DFT results

Calculations on an O atom (bonded to 3 In and 1 Zn; 2.27 Å from the defect) at an O vacancy (charge +2; the missing O was bonded to 2 In, 1 Ga and 1 Zn; nearest metals Ga at 2.0 Å, Zn at 2.0 Å, In at 2.2 Å, In at 2.7 Å and In at 2.8 Å) in low-density amorphous InGaZnO₄ (5.53 g/cm³) with HSE06 on r2SCAN geometries (remark: such values missed their lab check; a learned potential made the glass) yield a ¹⁷O quadrupolar coupling constant C_Q of 2.34 MHz.